Q: What does WC give for WVO4 (Cmmm) (+1.2% uniaxial strain along [100])?
A: The density of states within about 0.2 eV of the Fermi energy is 0.501 states/eV per atom, the spin polarization around the Fermi energy is 26.78 %, the largest atomic spin magnetic moment is 1.429 μB, the strain energy per atom is 2.530 meV per atom and the axial stress under uniaxial loading (tensile positive) is 6.385 GPa.